Calculated properties

Calculations on calcium gallium arsenide (CaGa2As2) (No. 194) with DFT (r2SCAN) yield an a of 3.976 Å and a c of 16.72 Å.
Calculations on cadmium at a substitutional site (Cd_Ge) (site 2 of 2) in 4H-Ge (1 out of 72) with DFT (r2SCAN) yield an a of 4.007 Å, a c of 13.19 Å, an avg. dopant–NN distance (4 neighbors) of 2.550 Å and a volume change per atom of 0.572 %.
With DFT (r2SCAN), we obtain for Mg substituting for Al in InGa3Al2N6 (C222) (1 in 4) an a of 4.573 Å, a cell length b of 13.72 Å, a c of 4.548 Å, an avg. dopant–NN distance (4 neighbors) of 2.053 Å and a volume change per atom of 1.858 %.
Calculations on Zn3S2Se (I-4m2) with hybrid DFT (HSE06) yield an a of 3.902 Å and a c of 16.54 Å.
Calculations on a thin (001)-oriented layer of Fe5Co6Al intermetallic (slab thickness ca. 12 Å, Miller indices {110} referred to the underlying cubic lattice) with DFT-PBEsol yield an a of 3.968 Å, a cell length b of 5.612 Å, an avg. NN distance r_NN of 2.391 Å and a vertical distance between the top and bottom atoms of 10.00 Å.
Calculations on a chlorine-on-fluorine substitution (Cl_F) (site 3 of 4) in strontium yttrium fluoride (SrY2F8) (No. 5) (1 out of 24) with hybrid DFT (HSE06) yield an a of 14.02 Å, a cell length b of 4.184 Å, a c of 5.734 Å, an avg. dopant–NN distance (2 neighbors) of 2.801 Å and a volume change per atom of 5.481 %.
With DFT (r2SCAN), we obtain for Ta2MoCo9 (P4/mmm) an a of 3.585 Å and a c of 10.74 Å.
Calculations on YSc4InN6 (Pm) with DFT (r2SCAN) yield an a of 5.644 Å, a cell length b of 3.254 Å and a c of 7.934 Å.
Calculations on ScPdGa intermetallic (No. 187) with DFT (r2SCAN) yield an a of 4.367 Å and a c of 3.154 Å.
With DFT (r2SCAN), we obtain for a bismuth-on-germanium substitution (Bi_Ge) (site 7 of 7) in SnSi6Ge7 (No. 8) (1 out of 21) an a of 17.35 Å, a cell length b of 4.013 Å, a c of 9.767 Å, an avg. dopant–NN distance (4 neighbors) of 2.668 Å and a volume change per atom of 1.500 %.
With DFT (r2SCAN), we obtain for a cadmium-on-titanium substitution (Cd_Ti) in calcium titanium oxide (CaTi2O4) (No. 63) (1 out of 12) an a of 3.082 Å, a cell length b of 9.783 Å, a c of 10.10 Å, an avg. dopant–NN distance (6 neighbors) of 2.232 Å and a volume change per atom of 1.814 %.
With DFT (r2SCAN), we obtain for a silicon-on-gold substitution (Si_Au) in A15 Ti3Au (1 out of 8) an a of 5.072 Å, an avg. dopant–NN distance (12 neighbors) of 2.823 Å and a volume change per atom of -0.702 %.